zirconium orthogermanate (ZrGeO₄) in C2/c, Na incorporated on the Zr sublattice, 1 in 4
functional: mBEEF
total magnetization of the cell: 3 μ_B
largest single-site spin moment (m_max): 0.592 μ_B

KAuTe₂ in P4/mbm, As incorporated on the Te sublattice, 1 in 16
functional: BEEF-vdW
total magnetization of the cell: 0.999 μ_B
largest single-site spin moment (m_max): 0.318 μ_B

aluminium monoxycarbide (Al₂CO) in I4̄2d, neutral H interstitial, 32-atom cell
functional: SCAN
remark: doubtful
total magnetization of the cell: 0.273 μ_B
largest single-site spin moment (m_max): 0.005 μ_B

Bi₂Sb₂S₃Te₃, Zr incorporated on the Bi sublattice in a sheet, 1 in 4
functional: r2SCAN+rVV10
remark: doubtful
total magnetization of the cell: 0.333 μ_B
largest single-site spin moment (m_max): 0.041 μ_B

Cs₄CdNi₃F₁₂ in R3̄m, Pt incorporated on the Ni sublattice (site 1 of 2), 1 in 6
functional: GGA-PBEsol
remark: doubtful: the cell isn't fully relaxed
total magnetization of the cell: 12 μ_B
largest single-site spin moment (m_max): 1.661 μ_B

pyrite-type tin(IV) oxide, Zn incorporated on the Sn sublattice, 1 in 16
functional: N12
total magnetization of the cell: 2 μ_B
largest single-site spin moment (m_max): 0.171 μ_B

Te4O9 in R-3, Ag substituting for Te (6-fold site), 1 in 8
functional: SCAN+rVV10
total magnetization of the cell: 1 μ_B
largest single-site spin moment (m_max): 0.073 μ_B

cadmium carbodiimide (CdCN₂) in R3̄m, Ge incorporated on the N sublattice, 1 in 16
functional: GGA-PBEsol
remark: doubtful
total magnetization of the cell: 0.375 μ_B
largest single-site spin moment (m_max): 0.029 μ_B

GaAl₅P₃Sb₃ in Pmm2, neutral Al vacancy (next to 4 P), 24-atom cell
functional: LDA
remark: doubtful
total magnetization of the cell: 0.356 μ_B
largest single-site spin moment (m_max): 0.084 μ_B

Sn₃GeS₃Se₅ in Pm, Ta incorporated on the Sn sublattice (next to 2 S and 4 Se), 1 in 6
functional: rVV10
remark: doubtful
total magnetization of the cell: 0.223 μ_B
largest single-site spin moment (m_max): 0.040 μ_B

CsRbCd₂P₂ in P3̄m1, C incorporated on the P sublattice, 1 in 8
functional: PBEsol+D3(BJ)
remark: doubtful
total magnetization of the cell: 0.405 μ_B
largest single-site spin moment (m_max): 0.038 μ_B

spinel GeCu₂O₄ in I4₁/amd, Se incorporated on the O sublattice, 1 in 16
functional: r2SCAN+rVV10
total magnetization of the cell: 0.000 μ_B
largest single-site spin moment (m_max): 0.676 μ_B

Sr₂OsO₆ in P3̄, neutral O vacancy, 27-atom cell
functional: GGA-PBEsol
remark: doubtful: the moment doesn't fit the electron count, so bands are partly filled on this k-mesh
total magnetization of the cell: 1.664 μ_B
largest single-site spin moment (m_max): 0.434 μ_B

MgCu2F8 in I422, Zn substituting for Cu, 1 in 8
functional: r²SCAN
total magnetization of the cell: 1 μ_B
largest single-site spin moment (m_max): 0.275 μ_B

Ga₂Al₃BN₆ in R3, Hg incorporated on the Ga sublattice (site 2 of 2), 1 in 8
functional: LDA
total magnetization of the cell: 1 μ_B
largest single-site spin moment (m_max): 0.180 μ_B

UAsS in I4/mmm, neutral S vacancy, 30-atom cell
functional: r²SCAN
remark: doubtful
total magnetization of the cell: 27.77 μ_B

ScAuO3 in Cmmm, neutral Li interstitial, 30-atom cell
functional: r2SCAN+rVV10
total magnetization of the cell: 1 μ_B
largest single-site spin moment (m_max): 0.490 μ_B

MgZn₂SSe₂ in Cm, As incorporated on the Se sublattice (site 3 of 4), 1 in 8
functional: r2SCAN+D4
remark: doubtful: the moment doesn't fit the electron count, so bands are partly filled on this k-mesh
total magnetization of the cell: 0.777 μ_B
largest single-site spin moment (m_max): 0.231 μ_B

HgGaTeI, Cd incorporated on the Ga sublattice in a sheet, 1 in 9
functional: SCAN+rVV10
total magnetization of the cell: 1 μ_B
largest single-site spin moment (m_max): 0.144 μ_B

NaAg3TiTe4 in P-43m, Hg substituting for Ag, 1 in 12
functional: GGA-PBEsol
total magnetization of the cell: 1 μ_B
largest single-site spin moment (m_max): 0.362 μ_B

diamond-cubic Ge in Fd-3m, Mo substituting for Ge, 1 in 54
functional: PBE0
total magnetization of the cell: 2 μ_B
largest single-site spin moment (m_max): 1.521 μ_B

zircon-type scandium orthovanadate, La incorporated on the vanadium sublattice, 12.5% La
functional: r2SCAN+D3(BJ)
total magnetization of the cell: 0.000 μ_B
largest single-site spin moment (m_max): 0.000 μ_B

B-diniobium pentoxide in C2/c, Y incorporated on the Nb sublattice, 1 in 8
functional: LDA
total magnetization of the cell: 1.997 μ_B
largest single-site spin moment (m_max): 0.532 μ_B

K2AuCoO4 in Pm, Ni substituting for Co, 1 in 4
functional: WC
total magnetization of the cell: 7 μ_B
largest single-site spin moment (m_max): 1.531 μ_B

In2Al3PAs4 in R3m, neutral Al vacancy (next to 3 As and 1 P), 40-atom cell
functional: r2SCAN+D3(BJ)
remark: doubtful: the moment doesn't fit the electron count, so bands are partly filled on this k-mesh
total magnetization of the cell: 1.136 μ_B
largest single-site spin moment (m_max): 0.405 μ_B

Cs₂AgCl₇ in C2/m, neutral Cl vacancy (4-fold site), 30-atom cell
functional: r2SCAN+D3(BJ)
total magnetization of the cell: 1 μ_B
largest single-site spin moment (m_max): 0.153 μ_B

scheelite-type zirconium(IV) silicate, B incorporated on the Si sublattice, 1 in 10
functional: r²SCAN
total magnetization of the cell: 1 μ_B
largest single-site spin moment (m_max): 0.170 μ_B

CaWO4 in I41/a, Bi substituting for Ca, 12.5% Bi
functional: r²SCAN
total magnetization of the cell: 1 μ_B
largest single-site spin moment (m_max): 0.176 μ_B

CaTi2O4-type magnesium aluminium oxide, H incorporated on the O sublattice (next to 4 Al), 1 in 40
functional: r2SCAN+D3(BJ)-ATM
total magnetization of the cell: 1 μ_B
largest single-site spin moment (m_max): 0.098 μ_B

Cd2HgS2Se in Imm2, P substituting for Se, 1 in 5
functional: GGA-PBEsol
remark: doubtful: the moment doesn't fit the electron count, so bands are partly filled on this k-mesh
total magnetization of the cell: 0.781 μ_B
largest single-site spin moment (m_max): 0.121 μ_B

Hf₂SnGeO₈ in Pm, Ta incorporated on the Sn sublattice, 1 in 4
functional: r2SCAN+D3(BJ)-ATM
total magnetization of the cell: 0.926 μ_B
largest single-site spin moment (m_max): 0.365 μ_B

Ga₂Al₂PAs₃ in Cm, neutral As vacancy (site 4 of 4), 32-atom cell
functional: r2SCAN+D3(BJ)-ATM
remark: doubtful
total magnetization of the cell: 0.333 μ_B
largest single-site spin moment (m_max): 0.045 μ_B